Computed values

α-Al$_2$O$_3$ in R$\bar{3}$c, rhombohedral, sodium substituting for aluminum, lowest formation energy configuration for each q | HSE06 hybrid DFT (remark: the supercell may bias an open shell's anisotropy; not checked against measurements) | defect level E(0/-1) − E$_v$, hydrostatic strain with ΔV/V₀ = -1.5% 1.173 eV | defect level E(0/-1) − E$_v$, hydrostatic strain with ΔV/V₀ = +1.5% 1.184 eV | (0/-1) charge transition level above the VBM at -2% biaxial strain in the (001) plane 1.172 eV | (0/-1) charge transition level above the VBM at +2% biaxial strain in the (001) plane 0.984 eV | Fermi level above E$_V$ at which the stable charge state changes between 0 and -1, for the lowest-energy defect orientation at -1% strain under uniaxial stress along [100] 1.184 eV | Fermi level above E$_V$ at which the stable charge state changes between 0 and -1, for the lowest-energy defect orientation at +1% strain under uniaxial stress along [100] 1.131 eV
[Cu(H$_2$O)$_4$]⁺(aq) + NO$_2$⁻(aq) ⇌ [Cu(NO$_2$)(H$_2$O)$_3$](aq) + H$_2$O, ligand, in any protonation state: nitrite | ωB97M-V/C-PCM//B3LYP-D4 with no outer waters (remark: the same calculation in ωB97M-V/SMD missed its lab check) | log10 K$_{assoc}$ at T = 25 °C 4.8
Si nitride Si-N scission by H$_3$PO$_4$ (Si(NH$_2$)(OH)$_2$-NH$_2$ cluster, aqueous phase), 3 additional explicit water molecules, 1 M etchant, associative mechanism | ωB97M-V/SMD//B3LYP-D4 (remark: this method missed its lab check; ωB97M-V's Si-N barriers are far below those from measured etch rates) | gas-phase electronic component of the free-energy barrier at 25 °C 19.2 kJ/mol | continuum solvation term of the activation Gibbs energy ΔG‡ at 25 °C 33.0 kJ/mol | zero-point energy contribution to the Gibbs free energy of activation at 25 °C -13.7 kJ/mol | thermal enthalpy term in the activation free energy at 25 °C 3.0 kJ/mol | entropy term (-TΔS) of the free energy barrier at 25 °C -6.9 kJ/mol
Heusler LiIrGa$_2$, single-crystalline, (001) top surface, in-plane current with I ⟂ [110], specularity parameter p = 0 at all surfaces | r²SCAN + a Boltzmann size-effect model (remark: not checked against measurements; its bulk resistivity comes from a calculation that missed its lab check) | ρ(295 K) of a square wire, w = h = 5 nm 33.6 μΩ-cm | ρ(295 K) of a square wire, w = h = 10 nm 25.3 μΩ-cm | ρ(295 K) of a square wire, w = h = 20 nm 21.2 μΩ-cm
TiN(111), with a full layer of O in the places of the next N, after adsorbing 12.9 F per nm², lateral cell area of 0.93 nm² | r²SCAN+rVV10 (remark: a rebuilt layer, which a real surface needn't reach) | N$_{broken}$ (back bonds, per cell) 18
SiO$_2$ on pseudomorphic Si$_{0.75}$Ge$_{0.25}$(001) with the in-plane lattice constant of Si, Si dangling bond (backed by two Si and one Ge, a centre of the Pb family) near the interface, 0.9 Å into the Si0.75Ge0.25 from interface 1, total charge 0, reaction: Si-H → bare Si + H in a nearby bond | r²SCAN + transition-state theory with a kT/h prefactor (remark: one path at one site in one model; more than one step, with one saddle converged; the products have a lower arrangement; the same calculation in HSE06 missed its lab check) | log10 of the ZPE-corrected reverse rate constant in s⁻¹ at 125 °C 6.8 | log10 of the ZPE-corrected reverse rate constant in s⁻¹ at 400 °C 9.5
bare Mo(110) surface, reaction C4H4N* + H2 → pyrrole + H* at a full inhibitor layer of pyrrole (bound by pyrrole → C4H4N* + ½ H2; 4.6 per nm²), 10 Pa gas pressure, 1.54 nm² cell | transition-state theory on rev-vdW-DF2//r²SCAN+rVV10 (remark: r2SCAN+rVV10 missed its lab check on layers' densities and losses; a higher saddle may lie on the way; the loss may only thin the layer) | base-10 logarithm of the per-site net rate in s⁻¹ at 150 °C, assuming no competing reactions -4.7 | base-10 logarithm of the per-site net rate in s⁻¹ at 250 °C, assuming no competing reactions -3.2 | base-10 logarithm of the per-site net rate in s⁻¹ at 350 °C, assuming no competing reactions -2.2 | base-10 logarithm of the per-site net rate in s⁻¹ at 450 °C, assuming no competing reactions -1.5
amorphous 4:1:1 indium-gallium-zinc oxide, In atom (bonded to 6 O; 2.97 Å from the defect) at interstitial H (charge -1; as a hydroxyl; nearest metals In at 2.5 Å, Zn at 2.6 Å, In at 2.7 Å, In at 2.7 Å and In at 3.0 Å) | r2SCAN meta-GGA (remark: such values missed their lab check, which had only other elements; a learned potential made the glass; it may ionize in a larger cell; metals trap two of the electrons, and in HSE06 such forms are almost never as stable as charge +1) | ¹¹⁵In C_Q -119 MHz | electric field gradient asymmetry parameter 0.80
gas-phase reaction SiMe3(NHSiMe3) + HF → SiMe3F + SiMe3(NH2) | transition-state theory on PBE0-D3(BJ) (remark: not checked against measurements; the barrier from the reactants' complex may be much higher) | base-10 logarithm of the per-molecule reaction rate in s⁻¹ at 200 °C and p(co-reactant) = 100 Pa -2.7 | base-10 logarithm of the per-molecule reaction rate in s⁻¹ at 300 °C and p(co-reactant) = 100 Pa -1.9 | base-10 logarithm of the per-molecule reaction rate in s⁻¹ at 400 °C and p(co-reactant) = 100 Pa -1.3
B1 MgO, arsenic substituting for oxygen, q = -1, defect density 1×10²⁰ cm⁻³, without phonon-carrier scattering | r²SCAN + T-matrix and Boltzmann transport (remark: this method missed its lab check on dopants that give free carriers; the defect's scattering is probably a little low) | lattice thermal conductivity (T = 300 K, boundary mean free path Λ$_b$ = 20 nm) 14.3 W/mK | lattice thermal conductivity (T = 300 K, boundary mean free path Λ$_b$ = 100 nm) 21.0 W/mK | lattice thermal conductivity (T = 300 K, boundary mean free path Λ$_b$ = 1000 nm) 28.0 W/mK
the gas-phase silylation InF3 + Si2H6 → In(SiH3)F2 + SiH3F | ωB97X-D3(BJ) | length of the newly formed In–Si bond in the first product 2.51 Å | Mayer bond order of the new In-Si bond in the first product 0.95 | Hirshfeld stockholder charge on the first product's indium atom 0.68 e | Si-F distance (new bond, second product) 1.61 Å | Mayer bond order of the second product's new silicon–fluorine bond 1.06 | Hirshfeld (stockholder) charge on the second product's Si atom 0.43 e
aqueous equilibrium [WO2(O2)(OH)]⁻ + H2O2 ⇌ [WO(O2)2(OH)(H2O)]⁻, ligand, in any protonation state: peroxide | r²SCAN-D4/SMD//B3LYP-D4 with 12 explicit outer waters (remark: not checked against measurements, and ωB97M-V/SMD's mean absolute error on binding constants is 1.8 log units) | base-10 logarithm of the equilibrium constant at 25 °C 7.9
gaseous Hf(N(CH3)2)4, 10 Pa diluted in 100 Pa N$_2$ | unimolecular rate theory on r²SCAN-D4//PBE0-D3(BJ) (remark: the same calculation in ωB97M-V missed its lab check on main-group rates) | log10 of the summed rate of all one-step unimolecular decomposition pathways in s⁻¹ at 100 °C -12.0 | log10 of the summed rate of all one-step unimolecular decomposition pathways in s⁻¹ at 200 °C -6.8 | log10 of the summed rate of all one-step unimolecular decomposition pathways in s⁻¹ at 300 °C -3.2 | log10 of the summed rate of all one-step unimolecular decomposition pathways in s⁻¹ at 400 °C -0.4 | onset temperature of one-step unimolecular decomposition, criterion k$_{tot}$ = 0.01 s⁻¹ 340 °C
gaseous As(iPr)Cl2, name: dichloro(isopropyl)arsine | binary-encounter-Bethe (BEB) theory on Hartree-Fock orbitals with an ωB97M-V threshold (remark: not checked against measurements) | total EI cross section (10 eV) 0.0896 Å² | total EI cross section (12 eV) 0.459 Å² | total EI cross section (15 eV) 2.12 Å² | total EI cross section (20 eV) 6.19 Å² | total EI cross section (30 eV) 11.9 Å² | total EI cross section (50 eV) 16.6 Å²
H-covered GaN(0001), reaction GaCH3(g) + H* → GaH(CH3)* (insertion in a surface bond) at a surface Ga atom, H on three top atoms in four, 1.05 nm² cell | ωB97M-V//r²SCAN+rVV10 (remark: not checked against measurements) | binding energy before reaction (negative if bound) -2.19 eV
amorphous 2:1:1 indium-gallium-zinc oxide, O atom (bonded to 2 In and 1 Ga; 3.71 Å from the defect) at interstitial H (charge +1; as a hydroxyl; nearest metals Zn at 2.3 Å, Zn at 2.3 Å, In at 2.6 Å, Ga at 2.8 Å and In at 3.0 Å) | LAK on r²SCAN geometries (remark: such values missed their lab check; a learned potential made the glass) | ¹⁷O quadrupole coupling constant (C_Q) 4.52 MHz
electron-induced heterolysis SiF$_3$(NH$_2$) → SiF$_3$⁺ + NH$_2$⁻ in the gas phase | B2GP-PLYP-D3(BJ)//ωB97X-D3(BJ) (remark: not checked against measurements) | thermochemical threshold at 0 K 13.49 eV
amorphous 1:1:2 indium-gallium-zinc oxide, O atom (bonded to 2 Ga and 1 Zn; to 1 In, 1 Ga and 2 Zn without the defect; 1.58 Å from the defect) at an O vacancy (charge +2; the missing O was bonded to 2 Ga and 1 Zn; nearest metals Ga at 1.7 Å, Zn at 1.9 Å, Ga at 1.9 Å, Zn at 3.3 Å and In at 3.3 Å) | r2SCAN meta-GGA (remark: such values missed their lab check; a learned potential made the glass; the structure isn't a minimum in HSE06; includes a lasting rearrangement of the glass) | ¹⁷O quadrupole coupling constant (C_Q) 4.58 MHz | electric field gradient asymmetry parameter 0.16
Cd–Tl pair (neutral atoms, isolated), lowest electronic state found, relative to the separated-atom limit | scalar-relativistic r²SCAN (remark: not checked against measurements) | pair interaction energy at an interatomic distance of 0.4 Å 8535.0 eV | pair interaction energy at an interatomic distance of 0.45 Å 5963.7 eV | pair interaction energy at an interatomic distance of 0.5 Å 4311.9 eV | pair interaction energy at an interatomic distance of 0.6 Å 2418.9 eV | pair interaction energy at an interatomic distance of 0.7 Å 1401.9 eV | pair interaction energy at an interatomic distance of 0.8 Å 834.8 eV
beta-Si$_3$N$_4$, defect pair of aluminum substituting for silicon and carbon substituting for silicon, charge 0, spin 1/2, about C1 symmetry, nucleus: N with 2 Si at 1.71 Å and 1 Al at 1.84 Å, 2.71 Å from the atom with the most spin | HSE06 hybrid DFT | isotropic part of the nitrogen-14 hyperfine tensor 11.9 MHz | ¹⁴N anisotropic hyperfine constant b (A∥ = a + 2b) 6.85 MHz | C$_Q$(¹⁴N) 0.97 MHz | asymmetry parameter η 0.84 | net spin within the atom's Voronoi cell 0.123 electrons | net s-electron spin within the atom's projector augmented-wave sphere 0.006 electrons
c-Si, molybdenum interstitial defect, charge +1, spin 1/2, about C3v symmetry, nucleus: Si with 4 Si at 2.34 to 2.39 Å and 1 Mo at 2.49 Å, 2.49 Å from the atom with the most spin | PBEsol on HSE06 geometries (remark: sensitive to the k-mesh) | net spin within the atom's Voronoi cell 0.016 electrons
Ag substituting for Ta in amorphous Ta$_{50}$N$_{32}$O$_{18}$, avg. over sites | r2SCAN meta-GGA (remark: not checked against measurements; a learned potential made the glass; only 2 sites gave a value; sites were chosen for an easy hop of the host's atom) | E$_m$ (hop into adjacent Ta vacancy) 1.09 eV
interstitial Ga in amorphous Si$_2$N$_2$O, charge state 0, averaged over the lowest-energy site in each cell | HSE06 on r²SCAN geometries (remark: not checked against measurements; a learned potential made the glass; the guest binds to a flaw of the glass in some cells; an electronic state is unsure) | solution energy (atomic Ga reference) -1.10 eV
the gas-phase dissociative ionization e⁻ + iBu → C3H6 + CH3⁺ + 2 e⁻, parent molecule: isobutyl radical | r²SCAN-D4//ωB97X-D3(BJ) (remark: not checked against measurements) | thermochemical threshold at 0 K 11.10 eV
N occupying the oxygen site in amorphous 2:3:1 In-Ga-Zn oxide, original O-site coordination: 1 Ga + 2 In at 1.87, 2.12 and 2.14 Å, respectively | DD-PBE0 (remark: a learned potential made the glass; not checked against measurements, and a related check on crystals missed; a single hole may be bound too weakly; one site in one model) | effective U parameter (correlation energy) -0.08 eV
Ni in Fm$\bar{3}$m, cubic | r2SCAN meta-GGA | cell parameter a 3.476 Å; vs observed: a = 3.524 Å (cubic)
α-cristobalite SiO$_2$(101) with 4.9 single Si-OH groups per nm², reaction O-MoCl4* + BEt3 → O-MoEtCl3* + BEt2Cl (ligand swap with a co-reactant; following O-H* + MoCl5 → O-MoCl4* + HCl; the grafted Mo is bonded to one O of the surface), 1.63 nm² slab cell | r²SCAN+rVV10 | d_Mo-C (new bond, final state) 2.12 Å
P21/c ZrO$_2$ with 3.12% of the cations replaced by Mg and 6.25% by Nb, fully relaxed, single Zr$_{29}$Nb$_2$MgO$_{64}$ SQS | DFT-LDA (remark: not checked against measurements) | pseudocubic short-axis length 5.068 Å | median of the three pseudocubic lattice parameters 5.165 Å | long-axis lattice parameter of the pseudocubic cell 5.231 Å
CH3Br adsorbed on Si-terminated tetragonal MoSi2(112) | detailed balance with unit sticking on rev-vdW-DF2 (remark: this method missed its lab check on binding energies) | log10 of the rate constant for desorption in s⁻¹ at 200 °C 10.6 | log10 of the rate constant for desorption in s⁻¹ at 300 °C 11.2 | log10 of the rate constant for desorption in s⁻¹ at 400 °C 11.6
3C-SiC in F$\bar{4}$3m, cubic, defect pair of nitrogen substituting for carbon and a vacant carbon site, lowest formation energy configuration for each q | HSE06 hybrid DFT (remark: a charge isn't stable at this strain; not checked against measurements) | thermodynamic transition level 0/-1 above the valence band edge for -2% biaxial strain on (001), in the most stable defect orientation 2.093 eV | thermodynamic transition level 0/-1 above the valence band edge for +2% biaxial strain on (001), in the most stable defect orientation 1.900 eV
gas-phase reaction Al(C2H5)2(CH3O) → AlH(C2H5)(CH3O) + C2H4 | optB88-vdW//PBE0-D3(BJ) (remark: the same calculation in ωB97M-V missed its lab check on main-group barriers) | activation enthalpy at 298 K (one step) 126.9 kJ/mol
HfZrO$_4$ in Pc, monoclinic, germanium substituting for hafnium, ordered alloy, ground-state structure in each charge state | HSE06 hybrid DFT (remark: the supercell may bias an open shell's anisotropy; not checked against measurements) | defect level E(+1/0) − E$_v$, hydrostatic strain with ΔV/V₀ = -1.5% 0.642 eV | defect level E(+1/0) − E$_v$, hydrostatic strain with ΔV/V₀ = +1.5% 0.695 eV | (+1/0) charge transition level above the VBM at -2% biaxial strain in the (001) plane 0.659 eV | (+1/0) charge transition level above the VBM at +2% biaxial strain in the (001) plane 0.651 eV | Fermi level above E$_V$ at which the stable charge state changes between +1 and 0, at -1% strain under uniaxial stress along [100] 0.679 eV | Fermi level above E$_V$ at which the stable charge state changes between +1 and 0, at +1% strain under uniaxial stress along [100] 0.656 eV